First-principles data

crystal; symmetry; system; method; result; measured
Hf4WSi5; No. 166; at 6 gigapascals; r2SCAN meta-GGA; "unit-cell parameter a 3.678 Å; unit-cell edge length c 45.00 Å; mass density 9.808 g/cm³; mean nearest-neighbour distance 2.586 Å; d_min(Hf–first shell) 2.630 Å; first-shell Hf bond distance (max.) 2.636 Å"; -
Bi2TiAlO6; Amm2; +2% uniaxial strain along [010]; DFT (PBEsol); "unit-cell parameter a 7.670 Å; cell length b 5.588 Å; unit-cell edge length c 5.575 Å; mass density 8.184 g/cm³; mean nearest-neighbour distance 1.957 Å; d_min(O–first shell) 1.860 Å"; -
Ni3Ga2Sn2; No. 8; -; DFT (PBE); "unit-cell parameter a 11.87 Å; cell length b 3.979 Å; unit-cell edge length c 5.079 Å; mass density 7.960 g/cm³; mean nearest-neighbour distance 2.507 Å; cell angle beta (conventional cell) 105.9 degrees"; -
BaPbZr2O6; Pmm2; +0.5% uniaxial strain along [001]; DFT (PBEsol); "unit-cell parameter a 4.145 Å; cell length b 5.872 Å; unit-cell edge length c 5.961 Å; mass density 7.129 g/cm³; mean nearest-neighbour distance 2.162 Å; d_min(Zr–first shell) 2.003 Å"; -
RuCoSi2; No. 123; -; DFT (PBEsol); "unit-cell parameter a 2.875 Å; unit-cell edge length c 5.525 Å; mass density 7.858 g/cm³; mean nearest-neighbour distance 2.434 Å; d_min(Ru–first shell) 2.510 Å; first-shell Ru bond distance (max.) 2.875 Å"; -
Pb2ZrTiO6; No. 107; -2.4% isotropic strain within the (001) plane; DFT (PBEsol); "unit-cell parameter a 5.533 Å; unit-cell edge length c 8.729 Å; mass density 8.071 g/cm³; mean nearest-neighbour distance 2.024 Å; d_min(Ti–first shell) 1.804 Å; first-shell Ti bond distance (max.) 2.409 Å"; -
Ge4SSe2Te; No. 6; -; rev-vdW-DF2; "unit-cell parameter a 4.466 Å; cell length b 3.920 Å; unit-cell edge length c 11.02 Å; mass density 5.236 g/cm³; mean nearest-neighbour distance 2.563 Å; cell angle beta (conventional cell) 90.64 degrees"; -
Ba2SrMn5; No. 40; -; DFT (PBE); "unit-cell parameter a 13.11 Å; cell length b 10.58 Å; unit-cell edge length c 6.043 Å"; -
Lu2FeO4; No. 64; -; PBE+U; "unit-cell parameter a 5.368 Å; cell length b 11.72 Å; unit-cell edge length c 5.617 Å"; -
Bi4PO4I; No. 12; -; DFT (PBEsol); "unit-cell parameter a 12.70 Å; cell length b 3.857 Å; unit-cell edge length c 8.153 Å; mass density 9.120 g/cm³; mean nearest-neighbour distance 2.414 Å; cell angle beta (conventional cell) 105.3 degrees"; -
MgCdZn2O4; No. 6; -; DFT (PBE); "unit-cell parameter a 5.427 Å; cell length b 3.362 Å; unit-cell edge length c 5.880 Å; mass density 5.131 g/cm³; mean nearest-neighbour distance 2.020 Å; cell angle beta (conventional cell) 90.22 degrees"; -
rhombohedral BiFeO3; No. 161; at 2.5 gigapascals; DFT (PBEsol); "unit-cell parameter a 5.520 Å; unit-cell edge length c 13.47 Å; mass density 8.768 g/cm³; mean nearest-neighbour distance 2.004 Å; d_min(Fe–first shell) 1.927 Å; first-shell Fe bond distance (max.) 2.089 Å"; "BiFeO3 (R3c) at ambient pressure: density = 8.38 g/cm³ (bulk); BiFeO3 (rhombohedral R3c perovskite) at ambient pressure: a = 5.58, c = 13.9 Å (298 K, hexagonal axes)"
LiCu3; I4/mmm; -1.5% biaxial strain in the (110) plane; DFT (PBE); "unit-cell parameter a 3.647 Å; unit-cell edge length c 7.236 Å; mass density 6.823 g/cm³; mean nearest-neighbour distance 2.542 Å; d_min(Cu–first shell) 2.542 Å; first-shell Cu bond distance (max.) 2.615 Å"; -
tetragonal BiOCl; No. 129; -; PBE+D3(BJ); "unit-cell parameter a 3.907 Å; unit-cell edge length c 7.328 Å; mass density 7.731 g/cm³; mean nearest-neighbour distance 2.576 Å; d_min(O–first shell) 2.331 Å; first-shell O bond distance (max.) 2.331 Å"; a = 3.892, c = 7.376 Å (tetragonal, powder, XRD), density = 7.72 g/cm³ (bismoclite)
CdHfAs2O8; I-4m2; -1.6% biaxial strain in the (001) plane; DFT (PBEsol); "unit-cell parameter a 6.771 Å; unit-cell edge length c 6.233 Å; mass density 6.610 g/cm³; mean nearest-neighbour distance 1.782 Å; d_min(O–first shell) 1.704 Å; first-shell O bond distance (max.) 1.710 Å"; -
CaFeOS; No. 36; at 4 gigapascals; DFT (PBE); "unit-cell parameter a 3.699 Å; cell length b 6.420 Å; unit-cell edge length c 10.80 Å; mass density 3.730 g/cm³; mean nearest-neighbour distance 2.054 Å; d_min(S–first shell) 2.233 Å"; -
HfZr2Nb2N5; No. 160; uniaxially strained by +0.5% along [0001]; r2SCAN meta-GGA; "unit-cell parameter a 3.181 Å; unit-cell edge length c 39.14 Å; mass density 8.957 g/cm³; mean nearest-neighbour distance 2.239 Å; d_min(Zr–first shell) 2.256 Å; first-shell Zr bond distance (max.) 2.310 Å"; -
Si3GeO8; No. 47; uniaxially strained by +1% along [100]; r2SCAN meta-GGA; "unit-cell parameter a 2.751 Å; cell length b 5.970 Å; unit-cell edge length c 6.001 Å; mass density 4.800 g/cm³; mean nearest-neighbour distance 1.787 Å; d_min(O–first shell) 1.763 Å"; -
InGaPSb; Pmm2; -; DFT (PBE); "unit-cell parameter a 4.255 Å; cell length b 4.320 Å; unit-cell edge length c 6.118 Å; mass density 4.980 g/cm³; mean nearest-neighbour distance 2.559 Å; d_min(Sb–first shell) 2.658 Å"; -
Cr2MoCN2; Amm2; at 4 GPa; DFT (PBEsol); "unit-cell parameter a 2.655 Å; cell length b 2.733 Å; unit-cell edge length c 14.10 Å; mass density 7.791 g/cm³; mean nearest-neighbour distance 2.040 Å; d_min(N–first shell) 2.028 Å"; -
InAlO3; No. 161; uniaxially strained by -0.75% along [1-100]; DFT (PBEsol); "unit-cell parameter a 5.125 Å; unit-cell edge length c 13.36 Å; mass density 6.190 g/cm³; mean nearest-neighbour distance 1.931 Å; d_min(O–first shell) 1.886 Å; first-shell O bond distance (max.) 2.289 Å"; -
MgAs2O6; No. 136; -; DFT (PBEsol); "unit-cell parameter a 4.455 Å; unit-cell edge length c 8.661 Å; mass density 5.220 g/cm³; mean nearest-neighbour distance 1.867 Å"; -
FeCo3PtNi3; No. 115; uniaxially strained by +1.6% along [001]; DFT (PBEsol); "unit-cell parameter a 3.552 Å; unit-cell edge length c 7.086 Å; mass density 11.21 g/cm³; mean nearest-neighbour distance 2.478 Å; d_min(Pt–first shell) 2.512 Å; first-shell Pt bond distance (max.) 2.553 Å"; -
zhangpeishanite (BaFCl); -; at 2 gigapascals; r2SCAN meta-GGA; "unit-cell parameter a 4.343 Å; unit-cell edge length c 7.139 Å; mass density 4.729 g/cm³; mean nearest-neighbour distance 2.803 Å; d_min(Cl–first shell) 3.160 Å; first-shell Cl bond distance (max.) 3.316 Å"; "BaFCl (tetragonal, P4/nmm) at ambient pressure: density = 4.51 g/cm³ (291 K); BaFCl (E01 type, P4/nmm) at ambient pressure: a = 4.38, c = 7.23 Å (X-ray diffraction)"